Computed values

Q: What does GLLB-SC give for Cl<sub>2</sub>OSr<sub>2</sub> (space group Cmmm, #65) (1.5 GPa) (remark: doubtful)?
A: The m<sub>h</sub>* (harmonic average over directions) is 3.042 m_0.

Task: estimate the MS2 result for 2H-Si<sub>0.5</sub>Ge<sub>0.5</sub>.
Answer: volume per atom 21 A^3/atom

Q: What does PBE+U give for F<sub>7</sub>InNi<sub>3</sub> (space group Imma, #74)?
A: The volume per atom is 13 A^3/atom.

Task: estimate the GW (G0W0@PBE) result for lanthanum yttrium oxide (LaYO<sub>3</sub>) (space group P3m1, #156) (uniaxial [11-20] strain of +1%).
Answer: calculated minimum direct band gap 5.928 eV

Q: What does GGA-PBEsol give for C<sub>4</sub>NbTa<sub>2</sub>Ti (space group C2/m, #12)?
A: The formation enthalpy is -0.8 eV atom⁻¹.

Task: estimate the GGA-PBE result for AlGaPSb (space group Pmm2, #25).
Answer: formation enthalpy -0.3 eV atom⁻¹

Task: estimate the PET-OMAD-S (machine-learned potential) result for LaN<sub>4</sub>Sc<sub>3</sub> (space group I4/mmm, #139).
Answer: volume per atom 13 A^3/atom

Task: estimate the LAK result for Hg2AsCl (space group P3m1) (remark: doubtful: it includes the strain energy of another functional's geometry).
Answer: formation enthalpy -0.1 eV atom⁻¹

Q: What does PET-OMat-S+D3(BJ) (machine-learned potential) give for Bi<sub>2</sub>Sb<sub>2</sub>SnTe<sub>7</sub> (space group P-3m1, #164) (remark: without LO-TO splitting)?
A: The highest phonon wavenumber at q = 0 (without LO–TO splitting) is 154 cm⁻¹.

Task: estimate the PBEsol0 result for Ga<sub>6</sub>Se<sub>7</sub> (space group P2<sub>1</sub>/m, #11) (8 GPa).
Answer: calculated minimum direct band gap 0.537 eV

Q: What does GGA-PBEsol give for AsGaTb (space group P-6m2, #187)?
A: The ρ<sub>calc</sub> is 8.060 g/cc, the mean nearest-neighbour distance is 2.735 Å, the unit-cell parameter a is 4.375 Å, the lattice parameter c is 3.774 Å and the mean bond length between the Ga site and its 3 nearest neighbours is 2.526 Å.

Task: estimate the r²SCAN+rVV10 result for C<sub>5</sub>Ta<sub>3</sub>W<sub>2</sub> (space group R-3m, #166) (remark: doubtful).
Answer: DOS near E<sub>F</sub> (about ±0.2 eV) 0.314 states/eV per atom

Task: estimate the GGA-PBE result for CMo<sub>5</sub>N<sub>7</sub>Ti<sub>3</sub> (space group Cm, #8).
Answer: formation enthalpy -0.8 eV atom⁻¹

Task: estimate the GGA-PBEsol result for SnS (space group Pnma) (+1% uniaxial strain along [001]).
Answer: lowest zone-centre optic mode frequency (negative when imaginary) 36.55 cm⁻¹

Task: estimate the MACE-MPA-0 (machine-learned potential) result for O<sub>4</sub>SiW (space group F-43m, #216).
Answer: lowest zone-centre optic mode frequency (negative when imaginary) -91.51 cm⁻¹

Task: estimate the r²SCAN+rVV10 result for Pt<sub>3</sub>SSe<sub>5</sub> (space group P3m1, #156) (+2% equibiaxial strain in (0001)).
Answer: DOS near E<sub>F</sub> (about ±0.2 eV) 0.179 states/eV per atom